Calculated properties

Q: What does optB88-vdW//rev-vdW-DF2 give for HCOO on Cp-precovered Ru(0001) (1.9 Cp/nm²) (surface cell area 1.59 nm²) (remark: the same calculation in rev-vdW-DF2 missed its lab check on clean surfaces)?
A: The formation energy (against H2O(g), CH4(g) and H2(g)) is 0.29 eV.

Task: estimate the optB88-vdW//rev-vdW-DF2 result for Ni(CH3C(O)CHC(CH2)O) adsorbed on Ni/Si-terminated NiSi(010) (axes b < a < c) (remark: the same calculation in rev-vdW-DF2 missed its lab check).
Answer: formation energy (against Ni(s), CH4(g), H2O(g) and H2(g)) 3.35 eV

Task: estimate the HSE06 (relaxed in HSE06) result for interstitial oxygen in amorphous InGaZnO$_{4}$ (site with a peroxide configuration at q = 0, O–Ga = 1.91 Å and O–In = 2.63 Å on one O, O–In = 2.17 and 2.24 Å on the other, E$_{F}$ at the CBM, referenced to ½O$_{2}$) (remark: a learned potential made the glass; not checked against measurements, and a related check on crystals missed; one site in one model; includes a lasting rearrangement of the glass; a lower form of another sort isn't counted).
Answer: formation energy (charge -1) 0.25 eV

Q: What does HSE06 give for a single F-for-O substitution in an amorphous oxide with cation composition In:Ga:Zn = 5:1:6 (Fermi level at E$_{c}$, reference states 1/2 F$_{2}$ and 1/2 O$_{2}$, first shell of the O site before defect formation: Ga 1.90 Å, Zn 1.97 Å, In 2.11 Å, Zn 2.12 Å) (remark: a learned potential made the glass; not checked against measurements; one site in one model)?
A: The formation energy (charge +1) is -1.30 eV.

Q: What does r2SCAN+rVV10//rev-vdW-DF2 give for CH3CCCCH2 adsorbed on Ru/Si-terminated CsCl-type RuSi(110) (remark: the same calculation in rev-vdW-DF2 missed its lab check)?
A: The formation energy (against CH4(g) and H2(g)) is 6.79 eV.

Q: What does rev-vdW-DF2 give for N adatom on Si-terminated IrSi(011) (b < a < c setting) (remark: this method missed its lab check)?
A: The formation energy (against NH3(g) and H2(g)) is 1.55 eV.

Q: What does rev-vdW-DF2 give for adsorbed NHN on Mo(111) (remark: this method missed its lab check)?
A: The formation energy (against NH3(g) and H2(g)) is 0.30 eV.

Q: What does r2SCAN+rVV10//rev-vdW-DF2 give for SiHCl$_{2}$ adsorbed on the Br-precovered Si-terminated C54-TiSi$_{2}$(111) surface (8.8 Br/nm²) (surface cell area 1.36 nm²) (remark: the same calculation in rev-vdW-DF2 missed its lab check on clean surfaces; the surface itself rearranges; the layer rearranges into a higher form than its reference, and a lower one may exist; an adsorbed state may be short-lived; the layer has a lower arrangement that the search missed; the search may have missed a lower arrangement of the layer; may include a further rebuilding of the surface; the layer is metastable)?
A: The formation energy (against HCl(g), SiH4(g) and H2(g)) is -1.07 eV and the change in adsorption energy from the clean surface (positive if weaker) is 1.22 eV.

Q: What does r2SCAN+rVV10//rev-vdW-DF2 give for HCO adsorbed on Rh(111) precovered with 4.0 C per nm² (1.01 nm² cell) (remark: the same calculation in rev-vdW-DF2 missed its lab check on clean surfaces; the slab's lower magnetic state isn't used)?
A: The formation energy (against CH4(g), H2O(g) and H2(g)) is 1.52 eV.

Task: estimate the r2SCAN+rVV10//rev-vdW-DF2 result for Al(N(CH$_{3}$)$_{2}$) adsorbed on Al/Sc-terminated Al$_{3}$Sc(111) (remark: the same calculation in rev-vdW-DF2 missed its lab check).
Answer: formation energy (against Al(s), CH4(g), NH3(g) and H2(g)) 1.30 eV

Task: estimate the optB88-vdW//rev-vdW-DF2 result for adsorbed CCCCC on Ir(111) (remark: the same calculation in rev-vdW-DF2 missed its lab check).
Answer: formation energy (against CH4(g) and H2(g)) 8.95 eV

Task: estimate the HSE06 result for hydrogen interstitial (H_i) in a-In-Ga-Zn-O with In:Ga:Zn = 2:1:1 (mean over 8 sites with 3 In around the hydroxyl's O, Fermi level at the conduction band minimum, against ½H2) (remark: a learned potential made the glass; not checked against measurements).
Answer: formation energy (charge +1) -0.78 eV

Task: estimate the optB88-vdW//rev-vdW-DF2 result for Mo(C6H6) adsorbed on Si-terminated tetragonal MoSi2(112) precovered with 9.7 Si per nm² (1.24 nm² cell) (remark: the same calculation in rev-vdW-DF2 missed its lab check on clean surfaces; the surface itself rearranges; the layer rearranges into a lower form than its reference; the layer has a lower arrangement that the search missed).
Answer: formation energy (against Mo(s), CH4(g) and H2(g)) 4.53 eV and change in adsorption energy from the clean surface (positive if weaker) 0.00 eV

Task: estimate the optB88-vdW//rev-vdW-DF2 result for Ni(CH$_{3}$N(CH$_{3}$)CH$_{2}$CHN(CH$_{3}$)CH$_{3}$)/NiAl(110) (Al/Ni termination) (remark: the same calculation in rev-vdW-DF2 missed its lab check).
Answer: formation energy (against Ni(s), CH4(g), NH3(g) and H2(g)) 5.20 eV

Q: What does HSE06 give for vacant O site in amorphous Ga–Zn oxide (Ga:Zn = 1:2) (mean over 4 sites with 4 Zn around the O site, Fermi level at the conduction band minimum, against ½O2) (remark: a learned potential made the glass; not checked against measurements)?
A: The formation energy (charge +2) is 4.25 eV and the formation energy (charge 0) is 3.59 eV.

Task: estimate the r2SCAN result for O vacancy in the vicinity of the a-In$_{3}$GaZn$_{2}$O$_{8}$/a-Al$_{2}$O$_{3}$ interface (at a depth of 0.6 Å in amorphous In$_{3}$GaZn$_{2}$O$_{8}$ from interface 2, with 1 Al, 1 Ga and 1 In nearest neighbors, E$_{F}$ = E$_{VBM}$ of a-In$_{3}$GaZn$_{2}$O$_{8}$, relative to molecular O$_{2}$) (remark: one site in one model; not checked against measurements).
Answer: formation energy (charge +1) 3.70 eV and formation energy (charge 0) 5.12 eV